{"compound": "Ag1 Pt1 Sb1", "space_group": "#216", "method": "rSCAN", "electronic DOS in a window of about ±0.2 eV centered on the Fermi energy [states/eV per atom]": 0.455, "⟨vF⟩ [10⁵ m/s]": 8.979}
{"compound": "Y2AgSn", "space_group": "Fm-3m", "method": "TPSS", "electronic DOS in a window of about ±0.2 eV centered on the Fermi energy [states/eV per atom]": 0.961, "⟨vF⟩ [10⁵ m/s]": 2.315}
{"compound": "MgPd2Cu", "space_group": "Fm-3m", "method": "HISS+SOC", "electronic DOS in a window of about ±0.2 eV centered on the Fermi energy [states/eV per atom]": 0.122, "G_VRH [GPa]": 59.87, "Young's modulus (Voigt–Reuss–Hill average) [GPa]": 154.5, "c11 [GPa]": 171.6, "c12 [GPa]": 98.46, "c44 [GPa]": 83.30}
{"compound": "Hf2 S1", "space_group": "#194", "system": "+1.2% biaxial strain in the (10-10) plane", "method": "mBEEF", "remark": "doubtful", "electronic DOS in a window of about ±0.2 eV centered on the Fermi energy [states/eV per atom]": 0.468}
{"compound": "In3 S2 Se2", "space_group": "#12", "method": "DFT (PBEsol)", "electronic DOS in a window of about ±0.2 eV centered on the Fermi energy [states/eV per atom]": 0.184, "G_VRH [GPa]": 28.38, "Young's modulus (Voigt–Reuss–Hill average) [GPa]": 70.65, "Poisson's ratio νH in the Hill approximation": 0.245, "longitudinal sound speed in the polycrystalline material [km/s]": 3.819, "vt (polycrystal) [km/s]": 2.220}
{"compound": "Ti3Nb", "space_group": "Cmcm", "method": "WC", "electronic DOS in a window of about ±0.2 eV centered on the Fermi energy [states/eV per atom]": 1.293}
{"compound": "Ni2 W1", "space_group": "#63", "method": "r2SCAN+rVV10", "electronic DOS in a window of about ±0.2 eV centered on the Fermi energy [states/eV per atom]": 0.424}
{"compound": "tetragonal TiIr", "method": "r2SCAN meta-GGA", "electronic DOS in a window of about ±0.2 eV centered on the Fermi energy [states/eV per atom]": 0.898, "⟨vF⟩ [10⁵ m/s]": 4.416, "free-carrier plasma energy averaged over all directions [eV]": 6.207, "ħω_p,ab [eV]": 5.646, "Drude plasma energy ħω_p along the c axis [eV]": 7.199, "ρ0λ averaged over transport directions [10⁻¹⁶ Ω m²]": 6.736}
{"compound": "As1 C2 Ga1 Ti4", "space_group": "#187", "method": "optB88-vdW", "electronic DOS in a window of about ±0.2 eV centered on the Fermi energy [states/eV per atom]": 0.586}
{"compound": "CaPdAl6", "space_group": "P4/mmm", "method": "SG4", "electronic DOS in a window of about ±0.2 eV centered on the Fermi energy [states/eV per atom]": 0.296, "G_VRH [GPa]": 38.27, "Young's modulus (Voigt–Reuss–Hill average) [GPa]": 99.19, "c11 [GPa]": 130.3, "c12 [GPa]": 39.92, "c13 [GPa]": 66.72}
{"compound": "tetragonal Nb4N3", "method": "DFT (PBEsol)", "electronic DOS in a window of about ±0.2 eV centered on the Fermi energy [states/eV per atom]": 0.400}
{"compound": "Au2 Cu1 La1", "space_group": "#139", "method": "DFT-LDA", "electronic DOS in a window of about ±0.2 eV centered on the Fermi energy [states/eV per atom]": 0.397, "⟨vF⟩ [10⁵ m/s]": 6.900}
{"compound": "Al4 Hf2 La1", "space_group": "#139", "system": "on the lattice of LaNb2Al4", "method": "HISS+SOC", "electronic DOS in a window of about ±0.2 eV centered on the Fermi energy [states/eV per atom]": 0.538}
{"compound": "Ag1 Cu1 Mg1 Sc1", "space_group": "#216", "method": "DFT (PBEsol)", "electronic DOS in a window of about ±0.2 eV centered on the Fermi energy [states/eV per atom]": 0.660, "⟨vF⟩ [10⁵ m/s]": 5.187, "G_VRH [GPa]": 34.45, "Young's modulus (Voigt–Reuss–Hill average) [GPa]": 91.13, "c11 [GPa]": 111.8, "c12 [GPa]": 72.65}
{"compound": "Nb1 S1 Se3 W1", "space_group": "#156", "system": "+1.6% biaxial strain in the (0001) plane, other dimensions held", "method": "GFN1-xTB (tight binding)", "remark": "doubtful: it relaxed to a cell whose proportions differ from the given one's by over 8%", "electronic DOS in a window of about ±0.2 eV centered on the Fermi energy [states/eV per atom]": 0.823, "energy relative to the unstrained structure [meV/atom]": 4.743, "average in-plane stress (tensile positive) [GPa]": 2.546}
{"compound": "Nb2V3Fe", "space_group": "R-3m", "system": "+3% biaxial strain in the (0001) plane", "method": "MS1", "electronic DOS in a window of about ±0.2 eV centered on the Fermi energy [states/eV per atom]": 0.769, "energy relative to the unstrained structure [meV/atom]": 19.14, "average in-plane stress (tensile positive) [GPa]": 7.060}
{"compound": "ordered NbSe0.75S0.25", "space_group": "#187", "system": "at 10 GPa", "method": "DFT (PBEsol)", "remark": "doubtful: the average over energy may be far from the value at the Fermi level itself, and can even change the other way", "electronic DOS in a window of about ±0.2 eV centered on the Fermi energy [states/eV per atom]": 0.507}
{"compound": "La2Zn3", "space_group": "P-3m1", "system": "on the lattice of Sr2Zn3", "method": "HSEsol+SOC", "electronic DOS in a window of about ±0.2 eV centered on the Fermi energy [states/eV per atom]": 0.758}
{"compound": "In1 Nb3", "space_group": "#194", "method": "AM05", "electronic DOS in a window of about ±0.2 eV centered on the Fermi energy [states/eV per atom]": 1.321}
{"compound": "Hf2 Hg1 Pt2 Zn1", "space_group": "#12", "system": "+1.6% biaxial strain in the (001) plane", "method": "r2SCAN meta-GGA", "electronic DOS in a window of about ±0.2 eV centered on the Fermi energy [states/eV per atom]": 0.352, "energy relative to the unstrained structure [meV/atom]": 6.549, "average in-plane stress (tensile positive) [GPa]": 3.641}
{"compound": "Sb3 Si1 Zr2", "space_group": "#115", "method": "DFT (PBEsol)", "electronic DOS in a window of about ±0.2 eV centered on the Fermi energy [states/eV per atom]": 0.306, "G_VRH [GPa]": 69.01, "Young's modulus (Voigt–Reuss–Hill average) [GPa]": 169.9, "c11 [GPa]": 181.4, "c12 [GPa]": 72.85, "c13 [GPa]": 55.75}
{"compound": "Mo3 N1", "space_group": "#182", "method": "DFT (PBEsol)", "electronic DOS in a window of about ±0.2 eV centered on the Fermi energy [states/eV per atom]": 0.676}
{"compound": "TaRhZn2", "space_group": "P4mm", "method": "HSE12", "electronic DOS in a window of about ±0.2 eV centered on the Fermi energy [states/eV per atom]": 0.164, "⟨vF⟩ [10⁵ m/s]": 3.774}
{"compound": "B1 In1 Sb2", "space_group": "#115", "system": "+2% uniaxial strain along [100], other dimensions held", "method": "r2SCAN meta-GGA", "electronic DOS in a window of about ±0.2 eV centered on the Fermi energy [states/eV per atom]": 0.085, "energy relative to the unstrained structure [meV/atom]": 3.317, "uniaxial stress σ (positive in tension) [GPa]": 1.954}